Task: estimate the r²SCAN+rVV10 result for C<sub>10</sub>H<sub>17</sub>Br<sub>2</sub>N<sub>3</sub> (space group P2<sub>1</sub>).
Answer: valence-band separation E<sub>v1</sub> − E<sub>v2</sub> 0.03 eV